First-principles data

DFT-HSE06 gives a neutral N vacancy (V_{N}) (site 2 of 3) in gallium aluminum nitride Ga2AlN3 (Cmc21, no. 36) (24-atom cell) (remark: doubtful) a net μ_spin per cell of 0.500 Bohr magnetons and a largest atomic spin magnetic moment of 0.084 Bohr magnetons.
DFT-PBE gives O substituting for N (site 1 of 2) in β-Si3N4 (P63/m) (1 in 16) (remark: doubtful) a net μ_spin per cell of 0.106 Bohr magnetons and a largest atomic spin magnetic moment of 0.009 Bohr magnetons.
DFT-PBE gives a neutral Ge vacancy (V_{Ge}) (site 2 of 2) in Ge3SiO8 (P2/m, no. 10) (48-atom cell) (remark: doubtful: the moment doesn't fit the electron count, so bands are partly filled on this k-mesh) a net μ_spin per cell of 3.385 Bohr magnetons and a largest atomic spin magnetic moment of 0.276 Bohr magnetons.
DFT-PBE gives a neutral F vacancy (next to 1 Co and 2 Ni) in CoNiF4 (Cmmm) (24-atom cell) a net μ_spin per cell of 4.969 Bohr magnetons and a largest atomic spin magnetic moment of 2.591 Bohr magnetons.